With HISS, we obtain for oxygen-vacancy–hydrogen complex near the interface of an amorphous HfO2 film on amorphous In2O3 (z = 2.0 Å into amorphous HfO2, with z = 0 at interface 1) (remark: one site in one model; includes a wider rearrangement of the stack; a lower structure may be missing; the passivant doesn't stay bonded at the defect; not checked against measurements) a detachment energy of hydrogen as a free atom when the Fermi level lies at midgap of amorphous In2O3 of 4.52 eV and a binding energy of H relative to a free H atom (positive if bound), Fermi level at the CBM of amorphous In2O3 of 3.04 eV.
Calculations on an O vacancy with added H near the interface of amorphous Al2O3 on amorphous InGaZn4O7 (0.4 Å into the amorphous Al2O3 from interface 2) with hybrid DFT (HSE06) (remark: one site in one model; the defect moves or rebonds away from this site; the passivant doesn't stay bonded at the defect; includes a wider rearrangement of the stack; not checked against measurements) yield an energy required to remove the H atom to a free neutral atom at fixed defect charge +1 of 2.83 eV.
Calculations on a nitrogen dangling bond with three Ga neighbours plus an added H atom, near the interface of Si3N4 grown on the polar faces of GaN (depth 1.0 Å in the GaN, N-polar (000-1) face against Si3N4, interface 2) with HISS (remark: one site in one model; a lower structure may be missing; not checked against measurements) yield an energy required to remove the H atom to a free neutral atom at fixed defect charge 0 of 4.83 eV, a binding energy (BE) relative to gas-phase atomic H (EF − E_VBM = 0 in GaN, positive means bound) of 4.83 eV, a binding energy with respect to free atomic hydrogen for a mid-gap Fermi level in GaN (positive means favourable) of 4.58 eV and an energy released on binding a free H atom with the Fermi level at the bottom of the GaN conduction band of 2.55 eV.
Calculations on a V_N–H complex near the pseudomorphic Al0.25Ga0.75N/GaN(0001) interface (1.0 Å into the Al0.25Ga0.75N from interface 1, the Ga face, (0001), of GaN against Al0.25Ga0.75N) with DFT (r2SCAN) (remark: one site in one model; not checked against measurements) yield an energy required to remove the H atom to a free neutral atom at fixed defect charge +1 of 1.34 eV, an energy required to remove the H atom to a free neutral atom at fixed defect charge 0 of 2.24 eV and an energy released on binding a free H atom with the Fermi level at the bottom of the GaN conduction band of 2.13 eV.
Calculations on a near-interface H-decorated B_C defect in the polar-face SiO2/4H-SiC stack (1.3 Å into the 4H-SiC from its (0001) silicon-face interface with SiO2 (interface 1)) with DFT (r2SCAN) (remark: one site in one model; its depth differs with its charge; not checked against measurements) yield an energy required to remove the H atom to a free neutral atom at fixed defect charge 0 of 3.08 eV, a H binding energy Eb (vs. free atom, positive = bound, EF at the 4H-SiC VBM) of 3.08 eV, an energy released on binding a free H atom with the Fermi level in the middle of the 4H-SiC band gap of 2.20 eV and an energy cost of removing the bound H as a free atom with EF at the conduction band edge of 4H-SiC of 0.90 eV.
Calculations on a complex of hydrogen with silicon-site boron close to where SiO2 meets (001)-oriented Si (Si side of interface 1, d = 0.6 Å) with HISS (remark: one site in one model; not checked against measurements) yield an energy required to remove the H atom to a free neutral atom at fixed defect charge +1 of 2.13 eV, an energy required to remove the H atom to a free neutral atom at fixed defect charge 0 of 3.29 eV, an energy required to remove the H atom to a free neutral atom at fixed defect charge -1 of 0.50 eV, a binding energy relative to an isolated H atom with the Fermi level at the Si valence band maximum (positive = bound) of 3.29 eV, a binding energy Eb with respect to a free H atom (EF at Si mid-gap, Eb > 0 if bound) of 3.29 eV and a hydrogen binding energy referenced to the free atom for a Fermi level at the silicon conduction band edge (positive when bound) of 2.86 eV.
Calculations on an O vacancy with added H near the interface of Al2O3 on As-terminated GaAs(001) (1.8 Å into the amorphous Al2O3 from interface 1, the upper As-terminated (001) face of GaAs against Al2O3) with hybrid DFT (HSE06) (remark: one site in one model; its depth differs with its charge; not checked against measurements) yield an energy required to remove the H atom to a free neutral atom at fixed defect charge 0 of 1.43 eV.